Within OFR2, a (101)-oriented surface of TaRu3Ge2 (P4/mmm, no. 123) (11.4 Å slab) is found to have an electronic DOS in a window of about ±0.2 eV centered on the Fermi energy of 0.518 states/eV per atom.

SrNiSnPb2 (I4mm, no. 107) was studied in PET-OMat-S (machine-learned potential), where its volume per atom equals 27 Å^3/atom.

Within DFT (r2SCAN), KRhS2 (C2/m, no. 12) is found to have a shear modulus (VRH average) of 39.59 GPa, a VRH Young's modulus of 100.5 GPa, a C11 of 142.1 GPa, a C12 of 51.38 GPa, a C13 of 38.80 GPa and a C33 of 115.0 GPa.

As substituting for P in MgCrP2O7 (C2) (12.5% As) was studied in DFT (r2SCAN) (remark: doubtful: the cell isn't fully relaxed), where its net spin magnetic moment per cell equals 16 μ_B and its maximum local spin moment equals 3.376 μ_B.

The (110) surface of WMo2Cr (F-43m) (4.3 Å film) was studied in PBEsol+SOC (remark: doubtful), where its maximum local spin moment equals 0.291 μ_B.

Within GAM, a neutral Ti monovacancy (V_Ti) in ordered Zr0.5Ti0.5As (R3m, no. 160) (28-atom supercell, referenced to the pure elements) (remark: doubtful: it includes the strain energy of another functional's geometry) is found to have an E_f of 1.4 eV.

A neutral Zn monovacancy (V_Zn) (site 2 of 2) in Hf4CuZn3 (P4/mmm, no. 123) (32-atom host supercell) was studied in hybrid DFT (HSE06), where its electronic DOS in a window of about ±0.4 eV centered on the Fermi energy equals 0.603 states/eV per atom.

Within r2SCAN+SOC, Hf2Zr2TaSe10 (P-3m1, no. 164) is found to have an electronic DOS in a window of about ±0.4 eV centered on the Fermi energy of 0.213 states/eV per atom.

Within PBEsol+D3(BJ), substitutional S on the As site (S_As) in beta-As2Te3 (1-in-14 replacement) (remark: doubtful: it includes the strain energy of another functional's geometry) is found to have a substitution energy E_sub of 1.1 eV.

Within PBE0, substitutional Ta on the vanadium site (Ta_V) in NbVO5 (P21/m, no. 11) (doped with 25% tantalum) is found to have a calculated largest energy gap near the Fermi level of 4.120 eV and a calculated gap between the highest occupied and lowest unoccupied levels of 4.120 eV.

Within DFT-PBEsol, substitutional F on the O site (F_O) in Ba2RuFeO6 (Fm-3m, no. 225) (1-in-24 replacement) (remark: not the ground state; doubtful) is found to have a cell parameter a of 7.956 Å, an average nearest-neighbor distance at the 2-coordinate dopant site of 2.143 Å and a change in cell volume per atom of 0.708 %.

Within SOGGA, a (010)-oriented surface of SrLa5Ag6 (Cmmm, no. 65) (8.0 Å slab) is found to have an E_vac − EF of 2.9 eV.